Simulation summary

According to DFT-r2SCAN, BiPd4As2 (P42/mnm) has an electrons per atom (filled shells, Pd 4d) of 9.2, a band centre from the Fermi level (filled shells, Pd 4d) of -3.15 eV, an electrons per atom (filled shells, Bi 6s) of 1.9, a band centre from the Fermi level (filled shells, Bi 6s) of -10.82 eV, an electrons per atom (filled shells, Bi 6p) of 2.7 and a band centre from the Fermi level (filled shells, Bi 6p) of -3.92 eV.

According to r2SCAN+rVV10, C6H6N4O (P21/c) has an electrons per atom (filled shells, N 2p) of 3.7 and a band centre from the valence band top (filled shells, N 2p) of -5.32 eV.

At the DFT-r2SCAN level, Cu4Pt7 (P1) shows an electrons per atom (filled shells, Pt 5d) of 9.0, a band centre from the Fermi level (filled shells, Pt 5d) of -3.35 eV, an electrons per atom (filled shells, Cu 3d) of 9.7 and a band centre from the Fermi level (filled shells, Cu 3d) of -2.38 eV.

At the DFT-r2SCAN level, Sn3CaBa (P42/mmc) shows an electrons per atom (filled shells, Ba 5p) of 6.0, a band centre from the Fermi level (filled shells, Ba 5p) of -14.04 eV, an electrons per atom (filled shells, Sn 5s) of 1.6, a band centre from the Fermi level (filled shells, Sn 5s) of -7.04 eV, an electrons per atom (filled shells, Sn 5p) of 3.2 and a band centre from the Fermi level (filled shells, Sn 5p) of -2.04 eV.